First-principles data

crystal, space group, method, result
AgAl3Sb2Te2, No. 115, r2SCAN, density 4.74 g/cm³; energy above competing phases 15 meV/atom; cohesive energy 3.24 eV/atom
NbO2I, No. 62, r2SCAN+D4, density 5.34 g/cm³; energy above competing phases -18 meV/atom
LaLuO3, Pnma, r2SCAN, density 8.16 g/cm³; energy above competing phases -10 meV/atom; cohesive energy 7.11 eV/atom
Sc5AsS4, No. 71, r2SCAN, density 3.89 g/cm³; energy above competing phases 13 meV/atom; cohesive energy 5.49 eV/atom; states at Fermi level 0.48 per eV per atom
Y2Co2NiB6, No. 65, r2SCAN, density 6.10 g/cm³; energy above competing phases 25 meV/atom; cohesive energy 5.95 eV/atom; states at Fermi level 0.33 per eV per atom
FeCo3Al2, No. 123, r2SCAN+rVV10, density 7.00 g/cm³; energy above competing phases 22 meV/atom; cohesive energy 4.98 eV/atom; states at Fermi level 0.21 per eV per atom
BaMnO2I, No. 63, r2SCAN+U, density 4.81 g/cm³; energy above competing phases -16 meV/atom
Sc7In3, No. 71, r2SCAN+rVV10, density 4.77 g/cm³; energy above competing phases 15 meV/atom; cohesive energy 4.18 eV/atom; states at Fermi level 0.57 per eV per atom
RbHg2Br5, No. 11, r2SCAN+rVV10, density 5.65 g/cm³; energy above competing phases 11 meV/atom; cohesive energy 2.13 eV/atom
Sr2Pd5Sb3, No. 72, r2SCAN, density 7.93 g/cm³; energy above competing phases 42 meV/atom; cohesive energy 3.93 eV/atom; states at Fermi level 0.57 per eV per atom
Al4CO4, Cmc21, r2SCAN+rVV10, density 2.76 g/cm³; energy above competing phases 26 meV/atom; cohesive energy 6.31 eV/atom
ThRu2P2, No. 62, r2SCAN, density 10.03 g/cm³; energy above competing phases -32 meV/atom; cohesive energy 6.20 eV/atom